[PET-OMAD-S (machine-learned potential)] TiTaSe4 (C2/m): Debye temperature ΘD from the average sound velocity = 242.8 K
[HSE] Sc2PAs (P4/mmm), substitutional Sb impurity at the As site, 1 out of 8 (remark: doubtful: it includes the strain energy of another functional's geometry): substitution energy E_sub = 1.5 eV
[HISS] Hg2Zn3S4Se(010) (Cm), film 7.9 angstroms in thickness: VBM depth below vacuum = 6.8 eV
[PET-OMAD-S (machine-learned potential)] La2Pt3NiSi4 (C222), substitutional As impurity at the Si site (site 2 of 3), 1 out of 12: substitution energy E_sub = 0.6 eV
[LDA] NaGaO2(110) (I-42d), film 7.3 angstroms in thickness: VBM depth below vacuum = 6.0 eV
[GGA-PBEsol] BaBr2F8 (I-4), substitutional S impurity at the F site (site 2 of 4), 1 out of 32: substitution energy E_sub = 3.6 eV
[TASK] GeP (P-3m1), ultrathin sheet, number of layers: 3: E_vac − E_CBM = 4.3 eV
[GGA-PBEsol] TaNb5Co7 (R3m): elastic stiffness constant C33 = 427.4 GPa, elastic stiffness constant C44 = 90.37 GPa, Hill-averaged Poisson ratio = 0.300
[HSE12] alpha-TeVO4(001) (P21/c), film 18.1 angstroms in thickness: calculated bandgap = 3.2 eV
[HSE] Ti7Nb3 (C2/m), (010) surface, 9.2 Å film: calculated bandgap = 0.0 eV [measured: bulk Ti7Nb3 (phase not stated): band gap = 0 eV (a metal, no gap)]
[GGA-PBEsol] LaLuW2O8 (C2): volume = 12 Å³ per atom
[r²SCAN] YSc6InN8 (R3m), neutral vacancy on the Sc sublattice (site 4 of 6), vs. pure elements, 48 atoms/cell: formation energy E_f = 10.3 eV
[WC] GaAl3As4 (R3m), neutral Al vacancy (site 2 of 6), 48-atom cell, from the pure elements (remark: doubtful: it includes the strain energy of another functional's geometry): formation energy E_f = 3.9 eV
[r²SCAN] Ag2CdSiS2Se2 (C2), substitutional Te impurity at the Se site, 1 out of 8: lattice parameter along the a axis = 13.08 Å, lattice parameter b = 5.705 Å, unit-cell edge length c = 5.714 Å, average nearest-neighbor distance at the doped site = 2.510 Å, change in cell volume per atom = 1.260 %
[HSE] InGaAlP3(010) (Cc), film 17.8 angstroms in thickness: calculated bandgap = 1.9 eV
[HSE] Pt5SnSb (P4/mmm), substitutional Pb impurity at the Sb site, 1 out of 4 (remark: doubtful: it includes the strain energy of another functional's geometry): substitution energy E_sub = 0.9 eV
[TASK] Hf3VSe6Te2 (Pm), ultrathin sheet, 1 layer thick: N(E) within ~0.2 eV of EF = 0.392 states/eV per atom, spin polarization P close to the Fermi level = 69.60 %, highest spin moment of any atom = 1.932 μB
[SevenNet-l3i5 (machine-learned potential)] CuGa5O8 (F-43m), neutral vacancy on the Ga sublattice (6-fold site), vs. pure elements, 28 atoms/cell: formation energy E_f = 4.0 eV
[PET-OMAD-S (machine-learned potential)] LiAgScAlSe4 (I-4): volume = 25 Å³ per atom
[GGA-PBEsol] V4In2CN(10-10) (P-3m1), film 10.3 angstroms in thickness: surface energy per unit area = 2.4 J m-2
[r²SCAN+D4] SrI2 (R-3m), ultrathin sheet, number of layers: 2: cleavage energy = 0.1 J m-2
[r²SCANh] cadmoselite (CdSe), substitutional Si impurity at the Se site, 1 out of 18 (remark: doubtful): calculated largest eigenvalue gap in the neighborhood of the Fermi level = 0.685 eV, calculated HOMO-LUMO gap = 0.685 eV [measured: undoped CdSe (P63mc): band gap = 1.7 eV (300 K)]
[HISS] Nb5V (C2/m) (remark: doubtful: it relaxed to a cell whose proportions differ from the given one's by over 8%): N(E) within ~0.4 eV of EF = 1.032 states/eV per atom
[HSE] InGaAs2 (Cmmm): mass per unit volume = 5.145 g cm⁻³, average nearest-neighbour interatomic distance = 2.512 Å, lattice parameter along the a axis = 10.08 Å, lattice parameter b = 10.21 Å, unit-cell edge length c = 12.58 Å, average distance between As and its 4 nearest neighbours = 2.560 Å